Calculated properties

GGA-PBE gives MgSnN2 [P3m1] (on the lattice of MgGeN2) a mean distance to the closest neighbouring atom of 1.971 Å and an average distance from the Sn site to its first coordination shell of 1.953 Å.
GGA-PBEsol gives Cs2HgS2 [Pbam] (+2.4% biaxial strain in the (010) plane, other dimensions held) a mean distance to the closest neighbouring atom of 2.830 Å, a smallest first-neighbour distance of cesium of 3.600 Å and a maximum distance from Cs to its first-shell neighbors of 4.632 Å.